Simulation summary

Compound & Space group & System & Functional & Remark & Result \\
\hline
CaRh₂ & Fd3̄m & - & r2SCAN & without LO-TO splitting & maximum zone-center phonon frequency (no LO-TO splitting) 259 cm-1 \\
KYTe2 & R-3m & at 300 K & r²SCAN+rVV10 & - & frequency at 50% cumulative lattice thermal conductivity for 100 nm grains 61 cm-1; frequency at 90% cumulative lattice thermal conductivity for 100 nm grains 118 cm-1 \\